First-principles data

WSi2 (space group I4/mmm), C11b structure, under a constant hydrostatic pressure of 4 GPa, in shear on (110) along [1-11], other stresses relaxed, stress and strain counted from the hydrostatic state
functional: PBEsol
true stress in shear at 1.4% strain: 2.86 GPa
true stress in shear at 3.5% strain: 7.07 GPa
true stress in shear at 7% strain: 13.6 GPa
true stress in shear at 10.5% strain: 19.3 GPa
true stress in shear at 14% strain: 23.8 GPa
true stress in shear at 17.5% strain: 27.3 GPa

Pt (space group Fm-3m), in shear on (111) along [-1-12], other stresses relaxed
functional: RPBE
remark: sensitive to the electronic smearing; past the first instability in r2SCAN
true stress in shear at 7% strain: 3.07 GPa
true stress in shear at 10.5% strain: 3.81 GPa
true stress in shear at 14% strain: 4.26 GPa
true stress in shear at 16.2% strain: 4.35 GPa
true stress in shear at 17.5% strain: 4.31 GPa
true stress in shear at 19.2% strain: 4.18 GPa

silicon (space group Fd3̄m), ordered alloy with Ga substituting for 1 of 16 Si atoms, Si₁₅Ga (F4̄3m), uncharged cell, pure shear stress on (111) along [112̄], other stresses zero
functional: r2SCAN
true stress in shear at 42% strain: 8.35 GPa
true stress in shear at 45.5% strain: 7.98 GPa

gallium arsenide (space group F4̄3m), under (001)[110] shear, all other stress components relaxed
functional: RPBE
true stress in shear at 21% strain: 8.13 GPa
true stress in shear at 24.5% strain: 8.71 GPa
true stress in shear at 28% strain: 8.85 GPa
true stress in shear at 29.8% strain: 8.74 GPa
true stress in shear at 31.5% strain: 8.20 GPa